Computed values

Formula  Space group  Case  Theory  Remark  Result
low-density non-crystalline InGaZnO₄ (mass density 5.24 g/cm³)  -  O atom (neighbours Zn at 1.92 Å (which has 4 O), Ga at 1.92 Å (4 O), Ga at 1.94 Å (4 O), Zn at 2.40 Å (4 O); 2.75 Å from the defect) at an O vacancy holding one H (charge +1; as H on metal; the missing O was bonded to 2 In and 2 Zn; nearest metals In at 2.0 Å, Zn at 2.2 Å, In at 2.2 Å, Zn at 2.3 Å and Ga at 3.4 Å)  LAK on r2SCAN geometries  such values missed their lab check; a learned potential made the glass  ¹⁷O quadrupole coupling constant (C_Q) 3.52 MHz; asymmetry ηQ of the quadrupole coupling tensor 0.14
hexagonal La2O3  P-3m1  interstitial O next to interstitial O, in its lowest form at each charge  DD-r2SCAN  the pair may not be bound; not checked against measurements  E(0/2-) - E_VBM 2.30 eV; pressure dependence of the (0/-2) level above EV, d(ET − EV)/dP 7 meV/GPa; linear pressure coefficient of E_CBM − ε(0/-2) -4 meV/GPa
AlN(0001) with 75% NH₂ and 25% NH₃ on the top-layer Al sites  -  surface N atom (bonded to 2 H and Al, and to Al of the adsorbate; donating 2 H bonds to N; 0.1 Å above the adsorbate-free surface's top heavy atom) beside intact adsorbed AlMe2(OiPr), surface coverage 1.00 nm⁻²  r2SCAN+rVV10  the slab has an unscreened polarization field  distance from N to its nearest bonded H neighbour 1.03 Å; maximum N–H bond length 1.05 Å; N–Al bond length 1.95 Å; surface–adsorbate N–Al bond length 2.00 Å; minimum d(H···A) for hydrogen bonds donated to N 1.86 Å
ZnO (zinc oxide)  -  zinc monovacancy (V_Zn), charge 0, spin 1, about Cs symmetry, nucleus: Zn with 4 O at 1.93 to 2.01 Å, 2.01 Å from the atom with the most spin, mean of 2 alike  HSE06  -  ⁶⁷Zn quadrupolar coupling constant CQ 17.2 MHz; asymmetry of the EFG tensor 0.08; spin-up minus spin-down electron count in the atom's Voronoi cell 0.007 electrons; integrated s spin density inside the atomic PAW sphere -0.005 electrons; p-projected spin magnetization within the atom's PAW sphere -0.006 electrons; d-projected spin magnetization within the atom's PAW sphere 0.018 electrons
an isolated pair of neutral F and Cs atoms  -  lowest electronic state found, head-on collision, by centre-of-mass energy  scalar-relativistic PBE0  not checked against measurements  minimum internuclear distance at a collision energy of 1 eV 1.588 Å; minimum internuclear distance at a collision energy of 3 eV 1.522 Å; minimum internuclear distance at a collision energy of 10 eV 1.373 Å; minimum internuclear distance at a collision energy of 30 eV 1.180 Å; minimum internuclear distance at a collision energy of 100 eV 0.949 Å; minimum internuclear distance at a collision energy of 300 eV 0.727 Å
LiTaO₃ (lithium tantalate)  R3c, No. 161  structure type LiNbO₃, shear plane (0001), shear direction [21̄1̄0], other σij = 0  RPBE  not checked against measurements  engineering shear strain at peak shear stress 10.5 %
bare TiSi₂(001) in the C54 phase  -  reaction Mo(CO)6 → Mo(CO)5* + CO* (with further changes of bonds), simulation cell cross-section 1.57 nm²  RPBE//r2SCAN+rVV10  r2SCAN+rVV10 missed its lab check on barriers; includes a rearrangement of the surface; other bonds change too; the adsorbed molecule has a nearly broken bond; the slab has a lower form  barrier height measured from the adsorbed state 0.42 eV
layered hexagonal (held flat) Al0.75Sc0.25N with Y on 4.17% of the cation sites  -  stress-free, one quasi-random Al34Sc12Y2N48 cell  HSE06 on r2SCAN+rVV10 geometries  not checked against measurements  valence band offset relative to the wurtzite phase (anion-aligned) 1.31 eV; shift of the conduction band minimum from its wurtzite-phase value, referenced to the anions -0.42 eV